Computed values

At the EV93 level, AgYSe$_2$ in C2, no. 5 shows a mean clamped-ion dielectric constant of 7.868 and a directionally averaged long-wavelength refractive index of 2.805.
According to MACE-MPA-0 (machine-learned potential), MgBePH in P3m1 (remark: without LO-TO splitting) has a maximum zone-center phonon frequency (no LO-TO splitting) of 1411 cm-1.